First-principles data

We ran transition-state theory on rev-vdW-DF2//r2SCAN+rVV10 on aniline adsorbed on OCH₃-functionalized α-cristobalite SiO₂(101) (4.9 groups nm⁻²) (1.63 nm² surface unit cell) (remark: not checked against measurements) and found that its Arrhenius desorption activation energy of the intact molecule at 250 °C is 0.45 eV, its log10(k_des/s⁻¹) for molecular desorption at 150 °C is 11.5 and its log10(k_des/s⁻¹) for molecular desorption at 250 °C is 12.5.
When HfCl4 adsorbed on a full inhibitor layer of ethanethiol (bound by EtSH + OH* → C2H5S* + H2O; 3.3 per nm²), less one molecule per cell, on amorphous HfO2 with 6.7 OH per nm² (1.19 nm² cell) is calculated with transition-state theory on HSE06-D3(BJ)//r2SCAN+rVV10 (remark: not checked against measurements; one patch of a glass that a learned potential made; with estimated vibrations), the Arrhenius desorption activation energy of the intact molecule at 250 °C is 2.35 eV, the log10(k_des/s⁻¹) for molecular desorption at 150 °C is -9.8, the log10(k_des/s⁻¹) for molecular desorption at 250 °C is -4.4 and the log10(k_des/s⁻¹) for molecular desorption at 350 °C is -0.8.